DFT results

dissociative electron ionisation of an isolated GaCl3(CO) molecule giving neutral GaCl2(CO), Cl⁺ and 2 outgoing electrons / ωB97M-V//ωB97X-D3(BJ) (remark: not checked against measurements) / 0 K thermochemical limit for the reaction: 17.23 eV
bare W(110) slab, intact adsorbed RuCp2, 0.88 nm⁻² coverage / r2SCAN on r2SCAN+rVV10 geometries (remark: partly dissociated, with a bond stretched by over 18%) / work function with the adsorbate present: 3.50 eV
alpha-quartz SiO2 in P3221, C on O's site next to Mg on Si's site, charge 0, C1 symmetry / PBEsol at r2SCAN's lattice (remark: the ground state's spin is unsure) / C-O bond distance at the defect site: 1.351 angstrom
gaseous TaCl5(thf)⁺, doublet, cation of: pentachloro(tetrahydrofuran)tantalum / ωB97X-D3(BJ) / maximum Hirshfeld net spin (α − β) at any one chlorine centre: 0.49 / Hirshfeld spin population on the tetrahydrofuran ligand: 0.00
amorphous In-Ga-Zn-O (In:Ga:Zn = 4:2:3), Zn atom (bonded to 4 O; 3.52 Å from the defect) at an O vacancy (charge +2; the missing O was bonded to 1 In, 1 Ga and 2 Zn; nearest metals Zn at 2.1 Å, In at 2.5 Å, Ga at 2.6 Å, Zn at 2.7 Å and Zn at 3.5 Å) / r²SCAN (remark: not checked against measurements; a learned potential made the glass; includes a lasting rearrangement of the glass; without the cell's charged background, about 0.2 eV higher per unit of positive charge; with the core hole its sign may differ) / initial-state Zn 1s core-level binding energy shift relative to the Zn average in the defect-free film: -0.20 eV / defect-induced initial-state shift in the Zn 1s binding energy of the same atom: 0.05 eV
InGaZnO4 with an amorphous structure, Ga atom (bonded to 4 O at 1.82 to 1.89 Å), non-defective cell, melt-quench realization 7 / HSE06 on r2SCAN geometries (remark: such values missed their lab check; a learned potential made the glass; the sign means little, as η is near 1) / C_Q (e²qQ/h) of ⁷¹Ga: 9.6 MHz
gaseous SbH2(NMe2), name: (dimethylamido)dihydridoantimony / ωB97M-V//ωB97X-D3(BJ) / N 2p component of the MO emptied upon vertical ionization: 70 % / H 1s component of the MO emptied upon vertical ionization: 22 % / rms radius of the orbital vacated by ionization without geometry relaxation: 1.6 angstrom
WSi2 in I4/mmm, C11b structure, in hydrostatic tension / r²SCAN (remark: past the first instability in r2SCAN) / stiffness of the softest long-wavelength acoustic mode at 10% mean linear strain: 68.4 GPa
the aqueous cleavage of the Si-O bond of SiF2-O in the ring SiF2O(SiH2O)4 (a cluster model of SiO2) by acid hydrolysis with H3O⁺, 3 further explicit waters, etchant at 1 mol/L, an alternative to the lowest path found, associative path / ωB97M-V/C-PCM//B3LYP-D4 (remark: this method missed its lab check; probably too high, as the hydronium must stay beside the bond) / activation free energy at 25 °C (largest rise from the reactants or any earlier minimum): 106.4 kJ mol⁻¹
AlH(CH3)Cl adsorbed on Al/Ni-terminated NiAl(110) / rev-vdW-DF2 / length of the Al–Cl bond in the adsorbed state: 2.28 angstrom / length of the Al–H bond in the adsorbed state: 1.88 angstrom
5-layer stack of BN in Ab Bc Ca Bc Ab stacking, stacking sequence read from the bottom up, capital letters denote anions / rev-vdW-DF2 (remark: not checked against measurements) / valence band edge referenced to the upper vacuum level: -6.038 eV / conduction-band minimum (CBM) measured from the upper-surface vacuum level: -1.930 eV
Mo in Im-3m, impurity-diffusion jump of one copper atom into a neighboring molybdenum vacancy, jump distance 2.73 Å, fractional displacement (0.5, 0.5, 0.5) / r²SCAN (remark: not checked against measurements) / migration energy Em: 0.62 eV
oxidative attack of Br2 on the Si–Si bond of Si(SiH3)2(OH)–SiH3 (a cluster representing silicon) in water, 3 extra explicit waters, c(etchant) = 1 mol/L, oxidation in one step / LC-ωPBE-D3(BJ)/SMD//B3LYP-D4 (remark: this method missed its lab check) / activation free energy at 25 °C (largest rise from the reactants or any earlier minimum): 89.4 kJ mol⁻¹ / log10 of the pseudo-first-order Eyring rate constant per bond in s⁻¹ at 25 °C and 1 mol/L etchant: -2.9
reaction 4 CoAl(s) + Co(iPr-amd)2(g) → 4 AlN(s) + 5 Co(s) + 15/2 C(s) + 17/2 CH4(g), iPr-amd: N,N'-diisopropylacetamidinate / RPBE//rev-vdW-DF2 (remark: this method missed its lab check, putting depositions too far uphill) / electronic reaction energy ΔEr: -10.82 eV / Gibbs free energy of reaction at 200 °C and 1 bar partial pressure of each gas: -15.99 eV / Gibbs free energy of reaction at 300 °C and 1 bar partial pressure of each gas: -16.90 eV / Gibbs free energy of reaction at 400 °C and 1 bar partial pressure of each gas: -17.79 eV
P21/c HfO2 with 6.25% of the cations replaced by Y and 6.25% by Ta, σ = 0, single SQS configuration, Hf28Y2Ta2O64 / r2SCAN+rVV10 / ECN(Y): 6.7 / average bond length lav of Y: 2.245 angstrom / ECN(Hf): 6.7 / average bond length lav of Hf: 2.127 angstrom / ECN(Ta): 6.6 / average bond length lav of Ta: 2.044 angstrom
clean Cu(111) surface after uptake of 13.7 S atoms/nm², 0.66 nm² supercell / r2SCAN+rVV10 (remark: a rebuilt layer, which a real surface needn't reach) / Q_Bader (mean, before modification) of surface Cu that ends up bonded to 1 added S: 0.02 e / average Bader charge on surface Cu atoms with 1 added S, after surface modification: 0.13 e / average initial length of the Cu–Cu back bonds left unbroken by the modification, for surface Cu atoms that bond to 1 added S: 2.515 angstrom / mean Cu–Cu back-bond length after modification, intact back bonds of surface Cu bonded to 1 added S: 2.532 angstrom